Computed values

NaAuC2N2 (R-3), +1% (0001) biaxial strain / PBEsol (remark: doubtful) / directional harmonic mean hole mass ⟨1/m_h*⟩⁻¹: 0.360 mₑ
Lu2ScAlO6 (P4/mmm) / LAK (remark: doubtful) / directional harmonic mean hole mass ⟨1/m_h*⟩⁻¹: 0.697 mₑ
HfWN2 (P-6m2), -1.2% [0001] uniaxial strain / PBEsol / volume: 10.7 A^3/atom
FePd2Pt (Pmmm) / LDA / electronic DOS in a window of about ±0.2 eV centered on the Fermi energy: 1.011 states/eV per atom / mean Fermi speed: 3.086 10⁵ m/s / spin polarization near the Fermi level: -27.81 % / highest spin magnetic moment among all atomic sites: 2.982 Bohr magnetons
In4PAs2Sb (P3m1), ordered P3m1 structure with 10% unlike-atom pairs / GFN1-xTB (tight binding) / volume: 29.1 A^3/atom
NaMnO2 (P-1) / PBEsol / ΔH_f: -1.77 eV atom⁻¹
AuInSn (Cm) / MACE-MPA-0 (machine-learned potential) / B_0: 61 GPa
rock-salt GeS (Fm-3m) / PBEsol / theoretical density: 4.572 g/cm^3 / average nearest-neighbour interatomic distance: 2.669 angstrom / lattice constant a: 5.338 angstrom / S-site bond length averaged over the 6 nearest neighbours: 2.669 angstrom; vs experimental value: GeS (amorphous): density 3.31 g/cm³
ordered Sc0.25In0.75N (Pm-3m), -4.5% (001) biaxial strain / MACE-MPA-0+D3(BJ) (machine-learned potential) / E_strain: 62.60 meV per atom / ⟨σ_∥⟩ (tension positive): -19.84 GPa
CsRbAg2F6 (I422) / PBEsol / calculated E_gap: 0.00 eV
Y2LuScO6 (R3), ordered R3 structure with 54% unlike-atom pairs / HSEsol (remark: doubtful: it includes the strain energy of another functional's geometry) / E − E(R3 order, 100% unlike pairs): 6.776 meV per atom
SnSiGe2O8 (P-1) / PBE / lattice constant a: 4.525 angstrom / b-axis length: 5.361 angstrom / c lattice constant: 5.363 angstrom / theoretical density: 5.834 g/cm^3 / average nearest-neighbour interatomic distance: 1.861 angstrom